PBEsol gives rhombohedral COZr2 (R-3m, rhombohedral) a formation energy of -1.9 eV per atom.

LDA predicts that tetragonal Cs2Na2SeTe (P4mm, tetragonal) has a volume of 34 Å³ per atom.

AM05 gives hexagonal AgAs2Ca2Cu (P-6m2, hexagonal) a volume of 21 Å³ per atom.

rSCAN predicts that monoclinic Mg2Pb3Se3Te3Zn (Cm, monoclinic) (using the Mg2ZnCd3Se3Te3 cell parameters) has a computed smallest direct gap of 0.945 eV.

GW (G₀W₀@r2SCAN) predicts that orthorhombic Al4As3P (Pmm2, orthorhombic) has a computed band gap of 2.1 eV.

GFN1-xTB (tight binding) gives rhombohedral As5Ga4In (R3m, rhombohedral) a lowest optical phonon at the zone centre (negative if imaginary) of 22.68 cm⁻¹.

BEEF-vdW predicts that triclinic CaHN2Sr (P-1, triclinic) has a volume of 17 Å³ per atom.

r2SCAN predicts that tetragonal AsZr2 (P4/nmm, tetragonal) has a lattice constant a of 3.919 Å, a lattice constant c of 7.736 Å, a density of 7.196 g/cm³, a mean distance to the nearest neighbour of 2.791 Å and a mean distance from As to its 9 nearest neighbours of 2.862 Å.

LDA gives rhombohedral HfLaN2 (R-3m, rhombohedral) a volume of 14 Å³ per atom.

HSEsol predicts that tetragonal CsRb3S2 (P-4m2, tetragonal) has an elastic Debye temperature of 150.4 K.

vdW-DF3-opt2 gives trigonal Hf2PtS3Se3 (P3m1, trigonal) (remark: doubtful: the gap is so narrow that the bands may be inverted) a hole mass (harmonic mean over directions) of 0.257 m_e.

PET-OMAD-S (machine-learned potential) gives rhombohedral CdHg2Te5Zn2 (R3m, rhombohedral) a shear modulus (Hill average) of 14.84 GPa, a Young's modulus (Hill average) of 39.90 GPa, an elastic constant C11 of 61.64 GPa, an elastic constant C12 of 33.96 GPa, an elastic constant C13 of 29.08 GPa and an elastic constant C33 of 78.69 GPa.

HISS predicts that hexagonal CTi (P-6m2, hexagonal) has a density of states within about 0.2 eV of the Fermi level of 0.098 states/eV per atom.

MACE-MPA-0 (machine-learned potential) predicts that cubic Na2O6OsSr (Fm-3m, cubic) (remark: without LO-TO splitting) has a highest zone-center phonon frequency of 850 cm⁻¹.

BEEF-vdW gives triclinic PdPtTe10 (P-1, triclinic) a volume of 30 Å³ per atom.

r2SCAN+SOC gives rhombohedral Al6As4GaN3 (R3m, rhombohedral) a density of states within about 0.4 eV of the Fermi level of 0.054 states/eV per atom.

r2SCAN+SOC predicts that Pb5Si3 (Amm2) has a formation energy of 0.3 eV per atom.

SevenNet-l3i5 (machine-learned potential) predicts that cubic AlBa2O6Ta (Fm-3m, cubic) has a lowest optical phonon at the zone centre (negative if imaginary) of 131.9 cm⁻¹.

SCAN predicts that tetragonal AuInSc2 (P4/mmm, tetragonal) (at 2 gigapascals) (remark: doubtful) has a mean Fermi velocity of 4.244 10⁵ m/s.

LDA gives monoclinic Cd3LiNaO4 (Cm, monoclinic) a mean electron effective mass of 0.17 electron masses.

r2SCAN+D3(BJ) predicts that trigonal Se (P3121) (-2% biaxial strain in the (0001) plane) has an energy relative to the unstrained cell of 1.659 meV/atom and a mean in-plane stress, positive in tension of -0.432 GPa.

LDA predicts that B19 PdTi (Pmma, orthorhombic) has a formation energy of -0.6 eV per atom.

r2SCAN+SOC predicts that hexagonal GaPt2Ti (P6_3/mmc, hexagonal) has a formation energy of -0.9 eV per atom.

HSE06 predicts that tetragonal CaCu2GeTi (I-4m2, tetragonal) has a volume of 18 Å³ per atom.

rVV10 gives HfMo3Se2Te6 (P3m1) (remark: without LO-TO splitting) a highest zone-center phonon frequency of 284 cm⁻¹.

PBEsol predicts that cubic MoNb3 (Fm-3m, cubic) has a volume of 17 Å³ per atom.

r2SCAN+rVV10 predicts that monoclinic Pb2PtS6 (C2/m, monoclinic) has a bulk modulus of 39 GPa.

LDA gives tetragonal Hf4Mn (I4/m, tetragonal) (remark: doubtful: it includes the strain energy of another functional's geometry) a formation energy of 0.0 eV per atom.

PET-OMat-S (machine-learned potential) predicts that orthorhombic HfMg2Pd4ScSr2 (C222, orthorhombic) has a bulk modulus of 61 GPa.

r2SCAN+SOC predicts that orthorhombic Cu2PbTe3 (Imm2, orthorhombic) has a density of states within about 0.2 eV of the Fermi level of 0.478 states/eV per atom.

HSE06 gives cubic Pd2ScY (Fm-3m, cubic) a computed band gap of 0.0 eV.

WC gives LaYSe4 (C2/m) (remark: doubtful: it includes the strain energy of another functional's geometry) a formation energy of -1.7 eV per atom.